Computed values

[rev-vdW-DF2//r2SCAN+rVV10] initially bare NbN(100) after substitution of 2.6 N/nm² by O, removal of one surface atom as NO(g), cell area 0.78 nm² (remark: not checked against measurements; a rebuilt layer, which a real surface needn't reach; an upper bound): ΔE_rem (minimum over sites found, any ligands supplied by the surface) = 7.16 eV
[RPBE//r2SCAN+rVV10] Ge(111), with one H on each top Ge atom, after adsorbing 4.8 H per nm², removal of one surface atom as GeH2(g), 1.25 nm² cell (remark: not checked against measurements; a rebuilt layer, which a real surface needn't reach; an upper bound): ΔE_rem (minimum over sites found, any ligands supplied by the surface) = 1.79 eV